Simulation summary

## hexagonal Er2Fe15Mn2 [#194]
DFT-r2SCAN results
remark: 4f moments left out; the magnetic order is undecided
largest atomic moment: 3.49 μB
magnetisation: 1.98 T
size of the spin polarisation at Fermi level: 60 %